CoPt2Cu (space group R-3m) by r²SCAN => modulus of elasticity in shear 87 GPa, modulus of elasticity in tension 231 GPa
Sn7Ge9O24 (space group R3) by r²SCAN => modulus of elasticity in shear 26 GPa, modulus of elasticity in tension 62 GPa
NaLaOTe (space group P4/nmm, tetragonal) by r²SCAN+rVV10 => modulus of elasticity in shear 31 GPa, modulus of elasticity in tension 78 GPa
Ni2Mn5O12 (space group P2/m, monoclinic) by r²SCAN+U => modulus of elasticity in shear 58 GPa, modulus of elasticity in tension 146 GPa